Computed values

| formula | space group | case | functional | result |
|---|---|---|---|---|
| ScSnO2 (11-20) surface | R-3m, rhombohedral | 8.0 Å thick | DFT (PBEsol) | near-Fermi-level density of states (DOS, window half-width ≈ 0.2 eV) 0.063 states/eV per atom |
| CrMnAl | I4mm, tetragonal | - | DFT (PBEsol) | near-Fermi-level density of states (DOS, window half-width ≈ 0.2 eV) 0.510 states/eV per atom; mean Fermi speed 3.256 10⁵ m/s; polycrystalline shear modulus in the Voigt-Reuss-Hill approximation 140.9 GPa; Hill Young's modulus E_H 346.5 GPa; elastic stiffness constant C11 408.4 GPa; elastic stiffness constant C12 105.0 GPa |
| Ta2Nb2Mn (001) surface | I4/mmm, tetragonal | 8.1 Å thick | r2SCAN+rVV10 | near-Fermi-level density of states (DOS, window half-width ≈ 0.2 eV) 1.274 states/eV per atom |
| VW | - | slab cut parallel to the (100) plane, ca. 8 Å thick, outermost vanadium exchanged for titanium | DFT (r2SCAN) | near-Fermi-level density of states (DOS, window half-width ≈ 0.2 eV) 1.124 states/eV per atom |
| HfV3C4 (11-20) surface | R-3m, rhombohedral | 6.0 Å thick | hybrid DFT (HSE06) | near-Fermi-level density of states (DOS, window half-width ≈ 0.2 eV) 0.338 states/eV per atom |
| Sr2Pd3 | Cmce | (110) surface, 9.7 Å film | hybrid DFT (HSE06) | near-Fermi-level density of states (DOS, window half-width ≈ 0.2 eV) 0.257 states/eV per atom |
| Y2IrGe | P21/m | (100) surface, 10.7 Å film | DFT-LDA | near-Fermi-level density of states (DOS, window half-width ≈ 0.2 eV) 0.848 states/eV per atom |
| La2Ir | - | slab cut parallel to the (10-10) plane, ca. 11 Å thick, outermost lanthanum exchanged for cerium | DFT (PBEsol) | near-Fermi-level density of states (DOS, window half-width ≈ 0.2 eV) 2.580 states/eV per atom; electron spin polarization in an energy window around E_F 60.48 %; largest single-site spin moment (m_max) 0.819 Bohr magnetons |